Calculated properties

According to HSE06 on r²SCAN geometries, an O atom (bonded to 1 In and 2 Ga; 3.21 Å from the defect) at an O vacancy (charge +2; the missing O was bonded to 2 In and 1 Ga; nearest metals In at 2.3 Å, Ga at 2.9 Å, In at 3.0 Å, Ga at 3.7 Å and Ga at 3.8 Å) in InGaZnO4 in the amorphous state (remark: such values missed their lab check; a learned potential made the glass) has a NQCC C_Q for ¹⁷O of 5.08 MHz. According to DFT (r2SCAN), an O atom (bonded to 1 In, 1 Ga and 1 Zn; 2.84 Å from the defect) at an O vacancy holding two H (charge 0; as two H on metals; the missing O was bonded to 2 In and 1 Zn; nearest metals In at 2.0 Å, Zn at 2.3 Å, In at 2.4 Å, Ga at 2.8 Å and Ga at 3.4 Å) in amorphous phase of In-Ga-Zn-O with 3:2:1 cation stoichiometry (remark: such values missed their lab check; a learned potential made the glass) has a NQCC C_Q for ¹⁷O of 4.32 MHz and a quadrupolar asymmetry parameter ηQ of 0.56.